{"compound": "orthorhombic Zn10Co2Y", "space_group": "No. 69", "method": "r2SCAN", "shear elastic modulus [GPa]": 53, "elastic modulus [GPa]": 136}
{"compound": "PuSn3", "space_group": "Pm-3m", "experiment": "density = 9.96 g/cm³ (AuCu3 type, X-ray density)", "method": "r2SCAN", "crystal density [g/cm^3]": 9.77, "formation energy ΔEcp relative to the most competing phases [meV atom⁻¹]": -22, "cohesive energy per atom [eV per atom]": 3.68, "electronic density of states at the Fermi level N(EF) [per eV per atom]": 0.93}
{"compound": "trigonal Bi2Ge2Se5", "space_group": "No. 164", "method": "HSE06+D3", "calculated minimum direct band gap [eV]": 0.56, "calculated E_gap with SO coupling [eV]": 0.12, "crystal density [g/cm^3]": 7.19, "formation energy ΔEcp relative to the most competing phases [meV atom⁻¹]": 31}
{"compound": "orthorhombic Co7Ge", "space_group": "No. 25", "method": "r2SCAN", "B0 [GPa]": 206}